Compound & Space group & System & Method & Remark & Result \\
\hline
Ca3Al2As4 & C2/c & As vacancy, site 8f at 0.15 0.09 0.94 & r2SCAN with HSE06 band edges & further charges may be stable & transition level above valence band (+1/0) 0.99 eV; transition level below conduction band (+1/0) 0.73 eV; transition level above valence band (0/-1) 1.27 eV; transition level below conduction band (0/-1) 0.46 eV; transition level above valence band (-1/-2) 1.59 eV; transition level below conduction band (-1/-2) 0.14 eV \\
InGaS3 & Cmc21 & Ga on In's site & r2SCAN+rVV10 with HSE06 band edges & - & transition level above valence band (+2/+1) 0.05 eV; transition level below conduction band (+2/+1) 2.72 eV; transition level above valence band (+1/0) 0.25 eV; transition level below conduction band (+1/0) 2.52 eV \\
rhombohedral thallium bismuth ditelluride & R-3m & V$_{Te}$ & r2SCAN+rVV10 with HSE06 band edges & further charges may be stable & transition level above valence band (+2/0) 0.43 eV; transition level below conduction band (+2/0) 0.24 eV; transition level above valence band (0/-2) 0.53 eV; transition level below conduction band (0/-2) 0.14 eV \\
rock-salt MgS & Fm-3m & S vacancy & r2SCAN with HSE06 band edges & further charges may be stable & transition level above valence band (+2/+1) 2.09 eV; transition level below conduction band (+2/+1) 1.71 eV; transition level above valence band (+1/0) 2.63 eV; transition level below conduction band (+1/0) 1.18 eV \\